Computed values

crystal, space group, system, method, result
SnNa2Se3, "C2/m, no. 12", 119Sn Mössbauer spectrum, r2SCAN+rVV10, isomer shift at Sn nuclei (CaSnO3 or SnO2 standard) 1.34 mm/s; nuclear quadrupole splitting of Sn 0.06 mm/s; electric field gradient V_zz at Sn -0.74 ×10²¹ V/m²; EFG asymmetry parameter η at the Sn site 0.12
ScBiSr2O6, "R-3, no. 148", -, r²SCAN, mean Bader atomic volume of strontium 16.6 Å³; mean Bader atomic volume of bismuth 11.9 Å³; mean Bader atomic volume of scandium 8.2 Å³; mean Bader atomic volume of oxygen 14.2 Å³
Ca3Y4Te8, C2/m, -, r2SCAN+rVV10, mean Bader atomic volume of calcium 14.2 Å³; mean Bader atomic volume of yttrium 17.0 Å³; mean Bader atomic volume of tellurium 45.5 Å³
Co3Fe5, "R-3m, no. 166", -, r²SCAN, unscreened plasma energy of the conduction electrons 6.19 eV; minimum unscreened plasma energy over polarizations 6.12 eV; position of the lowest plasmon resonance 6.97 eV; −Re(ε)/Im(ε) at a wavelength of 633 nm 0.03; solar-weighted absorptance of an optically thick sample 38 %; visible light transmission (VLT) through a 10 nm film 22 %
rock-salt PbTe, "Fm-3m, no. 225", -, r2SCAN + spin-orbit coupling, valence-band spin splitting 0.00 meV; valence-band spin-splitting coefficient α 0.00 eV Å; spin-orbit-induced spin splitting in the conduction band 0.00 meV; conduction band spin splitting parameter α_c 0.00 eV Å
MnAgZn6, P4/mmm, -, r²SCAN, free-carrier plasma frequency 7.02 eV; √⟨v_F²⟩ 9.64 ×10⁵ m/s; product of electrical resistivity ρ and carrier mean free path λ 10.8 ×10⁻¹⁶ Ω m²; minimum plasma frequency 6.57 eV; maximum plasma frequency 7.23 eV; figure of merit ρλ along the optimal transport axis 10.1 ×10⁻¹⁶ Ω m²
CrN3H9Br3, "P-1, no. 2", -, r2SCAN+U+rVV10, magnetization 0.18 T
La6AsS5, "C2/m, no. 12", -, r2SCAN+rVV10, mean atomic volume 25.9 Å3/atom
C9H9Cl2NO, "P-1, no. 2", -, r2SCAN+rVV10, C–H nearest-neighbor distance 1.08 angstrom; C–O nearest-neighbor distance 1.22 angstrom; C–N nearest-neighbor distance 1.37 angstrom; d_NN(C–C) 1.39 angstrom; N–Cl nearest-neighbor distance 1.73 angstrom; C–Cl nearest-neighbor distance 1.74 angstrom
C14H13ClN2PdS, "P-1, no. 2", -, r2SCAN+rVV10, mean Bader atomic volume of nitrogen 11.6 Å³; mean Bader atomic volume of hydrogen 6.6 Å³; mean Bader atomic volume of palladium 20.7 Å³; mean Bader atomic volume of carbon 10.2 Å³; mean Bader atomic volume of sulfur 20.2 Å³; mean Bader atomic volume of chlorine 33.2 Å³
Y20Si12C, P2/m, -, r²SCAN, average QTAIM charge of Y 1.51 e; average QTAIM charge of Si -2.24 e; average QTAIM charge of C -2.52 e
TcCu2KBr8, "P-1, no. 2", -, r2SCAN+rVV10, electron band mass 7.30 mₑ